Calculated properties

With HSE06-D3(BJ)//r2SCAN+rVV10, we obtain for the etch step (*O)3SiF + H2S(g) → (*O)2SiF(SH) + *OH (H2S breaking the Si-O back bond) on a-SiO2 with 4.1 surface OH sites per nm² (attack on the 1.63 Å bond of the Si with pre-reaction bonds to F (1.58 Å) and O (1.60, 1.61, 1.63 Å), in a cell of 1.45 nm²) (remark: not checked against measurements; one patch of a glass that a learned potential made; one site of one small amorphous model; the reference surface relaxed to a lower form; the surface is metastable, as it has a lower form) a pre-reaction adsorption energy (negative = favorable) of -0.47 eV and a relative energy of the product (separated reactants = 0) of -0.46 eV.
Calculations on a free-standing (001) film of 6 cation layers cut from polar orthorhombic (Pca21) HfO2 (polar axis c, 1×2 cell, with 2 × (OH⁻ added on the positive face and H⁺ added on the negative face), doped with 1 Ba for Hf and 1 O vacancy per 52 Å² cell, dopants in the outermost cation layer at the polarization's positive face) with r2SCAN+rVV10 (remark: not checked against measurements) yield an ECN_av(Ba) of 7.2, an average bond length around barium of 2.777 angstrom, an average Bader charge of Ba of 1.64 e, a shortest Ba–V_O distance of 2.46 angstrom and an average change in the vectors between bonded atoms far from any dopant of 0.02 angstrom.
Calculations on w-GaN:In with In at 33.3% of cation sites (zero external stress, random alloy modelled by one Ga32In16N48 SQS, no domain walls) with r²SCAN (remark: not checked against measurements) yield a piezoelectric stress coefficient e33 of 0.91 C/m2, a piezoelectric stress coefficient e31 of -0.48 C/m2, a piezoelectric stress coefficient e15 of -0.33 C/m2 and an effective piezoelectric stress coefficient e31,f of a clamped film of -0.75 C/m2.
With harmonic transition-state theory on r2SCAN+rVV10//rev-vdW-DF2, we obtain for loss of one O atom from adsorbed CO2 to the surface, forming CO* and O*, on Al-terminated RuAl(100) (remark: the same calculation in rev-vdW-DF2 missed its lab check on barriers) a base-10 logarithm of the forward reaction rate constant in s⁻¹ at 200 °C of 1.2, a base-10 logarithm of the forward reaction rate constant in s⁻¹ at 300 °C of 3.4, a base-10 logarithm of the forward reaction rate constant in s⁻¹ at 400 °C of 4.9, a log10 of the site-normalized backward rate constant in s⁻¹ at unit coverages, 300 °C of 7.3 and a log10 of the reactive sticking coefficient at 300 °C of 0.0.
Calculations on w-Al0.75Sc0.25N:Y with Y at 16.7% of cation sites ((0001) film, +2% biaxial strain, one Al28Sc12Y8N48 SQS) with r²SCAN (remark: the same calculation in r2SCAN+rVV10 missed its lab check) yield a piezoelectric coupling coefficient kt^2 of 27.1 %.
Calculations on the point defect S(O) in HfSiO4 (#141) (best-case growth conditions for incorporation, μ_S = 0 eV and μ_O = -3.12 eV with the elemental standard states as zero) with r2SCAN with HSE06 band edges (remark: an unsure finite-size correction; not checked against measurements) yield a formation energy at the VBM for charge state +4 of -3.22 eV.
With HSE06 on r2SCAN+rVV10 geometries, we obtain for a substrate-free Hf0.5Zr0.5O2 film 8 cation layers thick, cut parallel to the (110) plane of the tetragonal P42/nmc crystal (2 H2O adsorbed on each side of the slab per 26 Å² cell, Hf and Zr on alternating planes, indexed to a 3.6 × 3.6 × 5.2 Å bulk cell) (remark: not checked against measurements; it may have no barrier to the lower form; sensitive to the arrangement of H; only metastable; the k-mesh can miss a band edge) a mean ionization potential (IP) of the top and bottom surfaces of 6.68 eV, an electron affinity averaged over both surfaces of 0.75 eV and a theoretical energy gap (counting any surface states) of 5.93 eV.
Calculations on the initial uptake of bis(cyclopentadienyl)dimethylhafnium after the inhibitor bis(dimethylamino)dimethylsilane (100 Pa; a layer with a one-molecule gap in each cell wherever it stays) on clean W(110) vs. amorphous SiO2 with 4.1 OH/nm² (precursor gas at 10 Pa) with transition-state theory on rev-vdW-DF2//r2SCAN+rVV10 (no better than guessing on published processes) (remark: this method missed its lab check on sticking probabilities; first steps on ideal surfaces, not a film's selectivity; one patch of a glass that a learned potential made; the slab has a lower form; this approach missed its lab check on selectivity; uptake on SiO2 is rough; uptake on W(110) is rough) yield a lg of the substrate-to-substrate uptake rate ratio, W(110) divided by SiO2, T = 150 °C of 7.3.
With ωB97M-V/C-PCM//B3LYP-D4, we obtain for the reaction SiH2(GeH3)-GeH3 + HO2⁻ (aq, Si-Ge cleavage, anion O-O bond kept, SiGe cluster model) (3 additional explicit water molecules, 1 M etchant, associative mechanism) (remark: this method missed its lab check) a G_rel of the reactant complex (RC) at 25 °C, with the infinitely separated reactants set to zero of 29.9 kJ mol⁻¹, a Gibbs free energy of the first transition state (Si-O bond formation) relative to the separated reactants at 25 °C of 25.8 kJ mol⁻¹, a relative Gibbs energy of intermediate 1 (adduct, 25 °C, separated reactants = 0) of 4.0 kJ mol⁻¹, a Gibbs free energy of the second intermediate (bond cleaved, new group on the central atom) relative to the separated reactants at 25 °C of 18.8 kJ mol⁻¹, a relative Gibbs energy of the third transition state (hydrogen transfer, 25 °C, separated reactants = 0) of 25.5 kJ mol⁻¹ and a relative Gibbs energy of the post-reaction complex (25 °C, separated reactants as zero) of -53.5 kJ mol⁻¹.
Calculations on wurtzite Al0.75Sc0.25N in which Zn replaces 4.17% of the cations and O replaces 4.17% of the anions (zero external stress, random alloy modelled by one Al34Sc12Zn2N46O2 SQS, no domain walls) with r2SCAN+rVV10 yield a clamped-ion e33 of -0.51 C/m2, a relaxed-ion minus clamped-ion piezoelectric constant e33 of 2.76 C/m2 and a clamped-ion elastic constant C33 of 387 GPa.
Calculations on Hf0.5Zr0.5O2 in the tetragonal P42/nmc structure with La replacing 12.5% of the cations, charge-balanced by vacancies on 3.12% of the O sites (coherent with the (111) plane of the polar phase at +2% biaxial strain, in its own most stable orientation, one SQS supercell (Hf14Zr14La4O62)) with r²SCAN (remark: not checked against measurements; the tetragonal cell is distorted, and is tetragonal only on average) yield an average ion-clamped dielectric constant ε∞ of 4.77.
With RPBE on r2SCAN+rVV10 geometries, we obtain for single V atom on freestanding pristine monolayer MoSe2 in the 1H phase (remark: the same calculation in r2SCAN+rVV10 missed its lab check) a binding energy at the global-minimum site with respect to the free atom, positive if bound of 1.79 eV.
With scalar-relativistic ωB97M-V, we obtain for an isolated neutral Al–La atom pair (lowest electronic state found, relative to the separated-atom limit) (remark: not checked against measurements) a pair potential V(r) at r = 1.2 Å of 68.85 eV, a pair potential V(r) at r = 1.3 Å of 47.30 eV, a pair potential V(r) at r = 1.4 Å of 31.91 eV, a pair potential V(r) at r = 1.5 Å of 21.23 eV, a pair potential V(r) at r = 1.6 Å of 13.91 eV and a pair potential V(r) at r = 1.8 Å of 5.562 eV.
With HSE06 on r2SCAN geometries, we obtain for an H atom (of a hydroxyl; nearest O at 0.980 and 2.34 Å; its O has Zn at 2.00 Å (which has 4 O), In at 2.14 Å (5 O), In at 2.15 Å (5 O); H at 1.58 Å) at an O vacancy holding two H (charge +2; as one H on metal and a hydroxyl; the missing O was bonded to 1 In and 3 Zn; nearest metals Zn at 1.7 Å, Zn at 2.2 Å, Zn at 2.2 Å, In at 2.5 Å and Zn at 3.0 Å) in non-crystalline In–Ga–Zn oxide with [In]:[Ga]:[Zn] = 2:1:3 (remark: such values missed their lab check, which had only other elements; a learned potential made the glass) a NQCC C_Q for ²H of 0.252 MHz and a η (EFG) of 0.04.
Calculations on an O atom (bonded to 2 In, 1 Ga and 1 Zn; 2.95 Å from the defect) at an O vacancy (charge +2; the missing O was bonded to 2 In and 1 Zn; nearest metals Zn at 2.2 Å, In at 2.3 Å, In at 2.7 Å, Zn at 3.2 Å and In at 3.3 Å) in non-crystalline In–Ga–Zn oxide with [In]:[Ga]:[Zn] = 5:1:3 with HSE06 on r2SCAN geometries (remark: such values missed their lab check; a learned potential made the glass) yield a NQCC C_Q for ¹⁷O of 3.09 MHz.
Calculations on the aqueous [Y(HPO4)(H2O)8]⁺ ion (capped square antiprismatic, singlet, ligand bound by 1 phosphoryl O, protonated at phosphoryl O; ligand, in any protonation state: phosphate) with ωB97M-V/SMD//B3LYP-D4 with no outer waters yield an IAO partial charge of Y of 1.41 e, a HPO4 ligand group charge from intrinsic atomic orbital analysis of -1.47 e, an IAO group charge averaged over the water ligands of 0.13 e and a most positive IAO partial charge among the hydrogen atoms of 0.429 e.
Calculations on the (C(Al) + O(i)) complex in α-Al2O3 (#167) (charge 0, spin 1/2, about C1 symmetry, nucleus: O with 3 Al at 1.82 to 1.88 Å and 1 O at 1.84 Å, with the most spin) with r2SCAN on HSE06 geometries (remark: this charge is never the stable one) yield an oxygen-17 quadrupole coupling constant (QCC) of -7.20 MHz and a Voronoi atomic spin population ρ of 0.555 electrons.
Calculations on Rh2Si (#62) (off-stoichiometric, +0.2 at.% Rh) with PBEsol + transition-state theory with r2SCAN vibrations (remark: the same calculation in r2SCAN missed its lab check on diffusion in compounds; a lower path may exist) yield an Ea of the net-transport (non-tracer) diffusivity of Rh along a at 300 °C of 3.72 eV, a lg D of Rh parallel to a at 100 °C, mass-transport diffusivity rather than tracer diffusivity, D in cm² s⁻¹ of -49.4, a lg D of Rh parallel to a at 300 °C, mass-transport diffusivity rather than tracer diffusivity, D in cm² s⁻¹ of -32.6 and a lg D of Rh parallel to a at 400 °C, mass-transport diffusivity rather than tracer diffusivity, D in cm² s⁻¹ of -27.7.
With rev-vdW-DF2, we obtain for PF3 on Rh(111) with 6.0 preadsorbed Cl atoms per nm² (surface cell area 1.01 nm²) a net Bader charge of the adsorbate of 0.10 e, an adsorbate-induced work function change of 0.12 eV and a maximum harmonic vibrational wavenumber of the adsorbate of 831 cm-1.
With r2SCAN-D4/SMD//B3LYP-D4, we obtain for the Si-O hydrolysis step in acidic wet etching of SiO2 (modeled by the Si(OSiH3)3-OH cluster) with aqueous H3O⁺ (3 additional explicit water molecules, 1 M etchant, associative mechanism) (remark: this method missed its lab check; probably too high, as the hydronium must stay beside the bond) an effective activation Gibbs energy at 25 °C (maximum rise above the lowest preceding minimum, reactants included) of 79.7 kJ mol⁻¹ and a decadic logarithm of the Eyring–Polanyi rate per bond in s⁻¹ at 25 °C with etchant at 1 mol dm⁻³ of -1.2.
Calculations on the splitting of a free, rearranged Zr(O)H2⁺ ion into neutral ZrH2 and a singly charged oxygen cation with ωB97M-V//ωB97X-D3(BJ) (remark: not checked against measurements) yield an energy change on dissociation at 0 K of 14.29 eV.
Calculations on a 6-atom Ta cluster on TiN(111) terminated by a complete O layer at the positions of the next N layer with r2SCAN+rVV10 (remark: an idealized termination; this method missed its lab check; reactions weren't searched for, so a lower one may exist) yield a relative energy of the surface-bond-cleaving geometry versus the lowest-lying intact geometry of -2.52 eV.
With HSE06 on r2SCAN geometries, we obtain for an O atom (bonded to 2 In and 2 Zn; 2.60 Å from the defect) at an O vacancy holding two H (charge 0; as two H on metals; the missing O was bonded to 4 In; nearest metals In at 2.3 Å, In at 2.6 Å, In at 2.6 Å, In at 2.8 Å and Zn at 3.0 Å) in amorphous In-Zn-O with In:Zn = 1:2 (remark: such values missed their lab check; a learned potential made the glass; the sign means little, as η is near 1) a NQCC C_Q for ¹⁷O of -2.88 MHz.
Calculations on gaseous SiF(NCO) (name: fluoro(isocyanato)silicon) with r2SCAN-D4//ωB97X-D3(BJ) (remark: not checked against measurements) yield a vertical ionisation energy (VIE) of 9.93 eV, an adiabatic ionization energy of 9.51 eV, a vertical electron affinity (VEA) of 0.75 eV, an adiabatic electron affinity Eea of 0.96 eV and an anion vertical detachment energy of 1.18 eV.